Compound & Symmetry & System & Theory & Remark & Result \\
\hline
Fe1 Mn1 Se3 & Cmc2$_1$ & - & SevenNet-l3i5 (machine-learned potential) & - & bulk modulus B$_0$ 90 GPa \\
Nb4Ni3Rh5 & Pm & on the lattice of Nb4Co5Ni3 & r2SCAN meta-GGA & - & calculated electronic band gap 0.00 eV \\
ordered Zn$_{0.2}$Hg$_{0.8}$Se$_{0.4}$Te$_{0.6}$ & I-4m2 & - & GGA-PBEsol & - & C$_{44}$ 21.57 GPa; ν$_{VRH}$ 0.353; polycrystalline longitudinal sound velocity 2.988 km/s; S-wave velocity of the polycrystalline material 1.423 km/s; Debye temperature (elastic) 151.8 K \\
Au3VS3Te & R3m & - & DFT-LDA & doubtful & conduction-band effective mass 1.77 m_0 \\